First-principles data

Task: estimate the HSE06 result for a Ti atom occupying an In lattice site in rhombohedral ordered Sc0.5In0.5N in R-3m, rhombohedral (+1.6% biaxial strain in the (0001) plane (cubic {111}), 7.69% Ti substitution).
Answer: calculated gap between filled and empty levels 1.271 eV, net spin moment of the cell 1 μB and largest spin moment on one atom 0.678 μB